Within binary-encounter-Bethe (BEB) theory on Hartree-Fock orbitals with an ωB97M-V threshold, gaseous WOF4 (name: tetrafluorooxotungsten) (remark: not checked against measurements; Hartree-Fock's electronic state may differ from DFT's) is found to have a total electron-impact ionization cross section at 15 eV of 0.0662 Å², a total electron-impact ionization cross section at 20 eV of 0.644 Å², a total electron-impact ionization cross section at 30 eV of 3.09 Å², a total electron-impact ionization cross section at 50 eV of 5.95 Å², a total electron-impact ionization cross section at 70 eV of 7.28 Å² and a total electron-impact ionization cross section at 100 eV of 8.01 Å².